Computed values

ferroelectric orthorhombic HfO2, Ti(Hf)–Si(Hf), charge +1, spin 1/2, about C1 symmetry, nucleus: Si with 6 O at 1.77 to 1.86 Å, part of the defect, 1.83 Å from the atom with the most spin
functional: PBEsol on HSE06 geometries
remark: a lower, rearranged state exists; the electron may be partly the host's own
integrated spin magnetization in the atom's Voronoi volume: -0.009 electrons

Ge(110), with one H on each top Ge atom, etch step (*Ge)(*GeH)2GeH + CF2(g) → (*Ge)(*GeH)GeH-CF2-*GeH (CF2 inserting into the Ge-Ge chain bond), 1.36 nm² cell
functional: rev-vdW-DF2//r2SCAN+rVV10
remark: r2SCAN+rVV10 missed its lab check on barriers; a barrierless path may exist
intrinsic activation barrier (referenced to the adsorbed reactants): 0.52 eV
E_TS (relative to separated reactants): 0.37 eV
reverse barrier: 1.52 eV
effective barrier (largest energy rise from an earlier to a later state along the pathway): 0.52 eV

hexagonal La2O3 (P-3m1), Hf on La's site next to Zr on La's site, in its lowest form at each charge
functional: DD-r2SCAN
remark: not checked against measurements
(0/-) charge transition level above the VBM: 5.46 eV
dε(0/-1)/dP, referenced to the VBM: -16 meV/GPa
pressure coefficient of the depth of the (0/-1) charge transition level below the conduction band edge: 19 meV/GPa

H at an interstitial site in amorphous In-Sn oxide (In:Sn = 9:1 at. ratio), 153-atom cell, configuration 6, Fermi energy at the conduction band edge, ½H2 reference
functional: HISS
remark: a learned potential made the glass; not checked against measurements
min. E_f over sites (charge state +1): -1.64 eV
formation energy E_f at the most favorable site for charge -1, with the -1 state restricted to the hydride: 0.81 eV

Se-decorated O vacancy near the interface of amorphous Al2O3 on amorphous InGaZnO4, 0.2 Å deep in a-InGaZnO4, measured from interface 1
functional: r²SCAN
remark: one site in one model; a lower structure may be missing; the passivant doesn't stay bonded at the defect; includes a wider rearrangement of the stack; its depth differs with its charge; not checked against measurements
passivation reaction energy (negative if exothermic) exchanging atoms with trigonal Se (Fermi level at mid-gap of amorphous InGaZnO4): -0.36 eV
E_pass for H2Se passivation with H2 evolution, negative if exothermic, E_F = midgap of amorphous InGaZnO4: -0.52 eV

4H-SiC (P63mc), P on C's site next to interstitial H, on the quasi-cubic site of C, net spin 0 μB at charge +2 and 1 μB at charge +1, in a metastable form at charge +1
functional: HSE06
remark: one charge is never the lowest (negative U); it has rearranged away from the named sites; the pair isn't bound at some charges; from an extrapolated curve; such values missed their lab check
ΔE_rel at q = +1, initial geometry q = +2: 0.49 eV

water-driven Si-N bond cleavage of SiF2-NH in cyclic SiF2NH(SiH2NH)3 (SiNx cluster) in aqueous solution, +3 explicit H2O, pure H2O, associative
functional: r2SCAN-D4/SMD//B3LYP-D4
remark: this method missed its lab check
ΔG_RC relative to isolated reactants (T = 25 °C): 19.4 kJ/mol
activation free energy from the separated reactants to the first transition state (Si–O bond formation) at 25 °C: 37.5 kJ/mol
ΔG(INT1, adduct) at 25 °C relative to separated reactants: 18.6 kJ/mol
ΔG‡(TS2, H transfer) measured from the separated reactants at 25 °C: 25.3 kJ/mol
G(INT2, adduct) − G(separated reactants) at 25 °C: 13.4 kJ/mol
Gibbs energy ΔG of transition state 3 (hydrogen transfer step) with respect to infinitely separated reactants at 25 °C: 15.0 kJ/mol

gas-phase dissociative ionization e⁻ + Co(MeCp)(C4H6) → Co(C4H6) + MeCp⁺ + 2 e⁻, ligand: butadiene
functional: PBE0-D3(BJ)//ωB97X-D3(BJ)
remark: not checked against measurements; the double hybrid and the other functionals disagree; a ground state's spin is unsure
thermochemical onset at 0 K: 11.53 eV

Sb2Te3, knocked-on tellurium atom, tetradymite structure, recoiling atom with 3 Sb bonds, 140-atom supercell, 0 K, at the r2SCAN+rVV10 lattice, PKA moving along [0.93 -1 0.07 -0.01], 36° from the nearest bond, trajectory line 1.8 Å from the Sb atom 2.4 Å ahead, single trajectory, PKA energy 8.29 eV
functional: r²SCAN
remark: not checked against measurements
stored energy of the relaxed damage: 3.39 eV

amorphous In-Ga mixed oxide with a molar In-to-Ga ratio of 2:1, O atom (bonded to 2 In and 1 Ga; 2.72 Å from the defect) at an O vacancy holding two H (charge +2; as one H on metal and a hydroxyl; the missing O was bonded to 2 In and 2 Ga; nearest metals Ga at 1.8 Å, Ga at 1.9 Å, In at 2.7 Å, In at 3.2 Å and Ga at 3.5 Å)
functional: r²SCAN
remark: not checked against measurements; a learned potential made the glass; includes a lasting rearrangement of the glass; without the cell's charged background, about 0.2 eV higher per unit of positive charge; with the core hole its sign may differ
O 1s BE shift (initial state only) vs. mean O BE of the defect-free film: 0.24 eV
initial-state ΔBE(O 1s) vs. the same atom without the defect: 0.23 eV

gas-phase reaction LaCp2(NEt2) → LaCp2 + NEt2
functional: a collision-limit estimate on ωB97M-V//PBE0-D3(BJ)
remark: not checked against measurements
maximum possible log10 k∞ at 200 °C, k∞ in s⁻¹: -18.4
maximum possible log10 k∞ at 300 °C, k∞ in s⁻¹: -11.6
maximum possible log10 k∞ at 400 °C, k∞ in s⁻¹: -6.8

SiO2 (amorphous, surface OH: 4.1 nm⁻²), gain peak (mostly the umbrella of CH3 bonded to Si) in the infrared difference spectrum (after less before, reacting groups only, field normal to the surface, 20 cm-1 line width) of the step O-H* + SiMe3(NEt2) → O-SiMe2(NEt2)* + CH4, simulation cell of 1.5 nm²
functional: r2SCAN+rVV10
remark: not checked against measurements; one small patch, and a learned potential made the glass; the product may have lower forms
IR intensity gained per cell (single-line equivalent at equal height): 24 km/mol

zincblende GaP (F-43m), Zr(Ga), lowest-energy structure taken separately for each charge
functional: r²SCAN
remark: not checked against measurements
(0/-) charge transition level above the VBM: 1.61 eV
dε(0/-1)/dP, referenced to the VBM: -5 meV/GPa
pressure coefficient of the depth of the (0/-1) charge transition level below the conduction band edge: -14 meV/GPa

amorphous In-Ga mixed oxide with a molar In-to-Ga ratio of 1:5, O atom (bonded to 3 Ga at 1.85 to 2.02 Å), quenched structure 7, no defects
functional: LAK on r2SCAN geometries
remark: such values missed their lab check; a learned potential made the glass
¹⁷O quadrupolar coupling constant C_Q: 5.03 MHz

amorphous In-Zn oxide (In:Zn = 1:2), O atom (bonded to 1 In and 3 Zn; 2.95 Å from the defect) at an O vacancy (charge 0; the missing O was bonded to 1 In and 3 Zn; nearest metals Zn at 1.5 Å, Zn at 1.7 Å, Zn at 1.8 Å, In at 2.8 Å and In at 2.9 Å)
functional: r²SCAN
remark: such values missed their lab check; a learned potential made the glass
¹⁷O quadrupolar coupling constant C_Q: 1.25 MHz
quadrupolar asymmetry: 0.10

rocksalt MgO, Pt(Mg), charge +1, spin 1/2, about D4h symmetry
functional: HSE06
total net spin on magnesium atoms: 0.01 electrons
total net spin on oxygen atoms: 0.38 electrons
total net spin on platinum atoms: 0.61 electrons